DFT results

Within DFT (PBEsol), FeMg3F8 in Cmmm, no. 65 is found to have a longest distance from F to its first shell of neighbours of 2.094 Å.
Ag5F3I2 in Immm, no. 71 was studied in PBE+D3(BJ), where its longest distance from F to its first shell of neighbours equals 2.705 Å.
α-AuO2F6 was studied in r2SCAN+D3(BJ), where its longest distance from F to its first shell of neighbours equals 1.920 Å.
Within PBE+D3(BJ), HfF2I2 in Cmmm, no. 65 (+1.6% uniaxial strain along [100]) is found to have a longest distance from F to its first shell of neighbours of 2.104 Å and a mean transverse strain of -0.138 %.